Ni3Ga2Sb2 [C2/m] | GGA-PBE | lattice constant a: 12.28 Å | lattice parameter b: 3.825 Å | lattice constant c: 5.697 Å | crystallographic density D$_x$: 7.676 g/cc | mean nearest-neighbour distance: 2.442 Å | cell angle beta (conventional cell): 115.3 deg